Simulation summary

Compound  System  Method  Remark  Result
α-In2Se3-type monolayer of Ga2Se2Te (Se-Ga-Se-Ga-Te from the bottom)  reversed polarity (4-fold metal at top), cell clamped to the polar one (4-fold metal at bottom)  DFT (LDA)  not checked against measurements  valence band maximum relative to the vacuum above -4.916 eV; conduction band minimum relative to the vacuum above -3.776 eV
α-cristobalite SiO2(101) with 4.9 single silanols per nm²  band of the bend of OH bonded to Si (mixed with the rock of CH3 bonded to C; the higher in wavenumber of 2 such; one mode per cell) at the reacting site after the step O-HfCl3* + tBuOH → O-HfCl2(OtBu)* + HCl (earlier: HfCl4 binds at O-H and loses Cl as HCl), 1.6 nm² cell  r²SCAN+rVV10  such values missed their lab check in r2SCAN+rVV10; the product may have lower forms  harmonic wavenumber 1050 cm-1
clean Cu(100) single-crystal surface  ordered monolayer of the alcohol C10H5F17O (R-OH → RO* + ½ H2, R = 1H,1H,2H,2H-perfluorodecyl), coverage 3.16 molecules nm⁻², 1 per surface cell  rev-vdW-DF2  -  number of gauche bonds in the tails 0 per cell; mean number of bonds to the surface 4 per molecule; mean bond length from the molecule's O to the surface's Cu 2.18 Å
the aqueous cleavage of the Si-N bond of SiF2-NH in the ring SiF2NH(SiH2NH) (a cluster model of silicon nitride) by H3PO4  3 further explicit waters, etchant at 1 mol/L, associative path  r²SCAN-D4/SMD//B3LYP-D4  this method missed its lab check  Gibbs energy of the reactant complex relative to the separated reactants (25 °C) 22.5 kJ/mol; Gibbs energy of the first intermediate relative to the separated reactants (adduct, 25 °C) 15.3 kJ/mol; Gibbs energy of the second transition state relative to the separated reactants (2 H transfers, 25 °C) 14.3 kJ/mol; Gibbs energy of the second intermediate relative to the separated reactants (adduct, 25 °C) -66.4 kJ/mol; Gibbs energy of the third transition state relative to the separated reactants (H transfer, 25 °C) -52.6 kJ/mol; Gibbs energy of the third intermediate relative to the separated reactants (adduct, 25 °C) -47.8 kJ/mol
the aqueous equilibrium [As(H3SiO4)(OH)2] + H4SiO4 ⇌ [As(H3SiO4)2(OH)] + H2O  ligand, in any protonation state: silicate  r²SCAN-D4/SMD//B3LYP-D4 with no outer waters  not checked against measurements, and ωB97M-V/SMD's mean absolute error on binding constants is 9.3 log units  log10 of the equilibrium constant at 25 °C -1.1
the reaction AlH(CH3)2Cl* → AlH(CH3)2* + Cl* on Al-terminated NiAl(100)  -  harmonic transition-state theory on rev-vdW-DF2  this method missed its lab check on barriers; a bond is so stretched that an adsorbate may be little more than its pieces  log10 of the forward rate constant in s⁻¹ (200 °C) 10.0; log10 of the forward rate constant in s⁻¹ (300 °C) 10.4; log10 of the forward rate constant in s⁻¹ (400 °C) 10.7
Mo(CO)6* dissociation into Mo(CO)5* and CO* on H-precovered Mo(321) (10.8 H/nm²)  periodic surface cell of 1.67 square nanometres  RPBE//rev-vdW-DF2  it may split as it lands; the saddle has no imaginary mode on a rigid slab  activation barrier from the adsorbed reactant 0.07 eV
amorphous ternary oxide containing gallium and zinc in a mole ratio of 1 to 5  O atom (bonded to 2 Ga and 1 Zn; 2.70 Å from the defect) at an O vacancy holding one H (charge +1; as H on metal; the missing O was bonded to 2 Ga and 1 Zn; nearest metals Ga at 1.9 Å, Ga at 2.0 Å, Zn at 2.6 Å, Zn at 3.0 Å and Zn at 3.4 Å)  HSE06 on r²SCAN geometries  such values missed their lab check; a learned potential made the glass  quadrupole coupling C_Q of ¹⁷O 5.22 MHz